Calculated properties

When Y3Ir2Cu in P4/mmm is calculated with hybrid DFT (HSE06), the calculated E_g is 0.00 eV.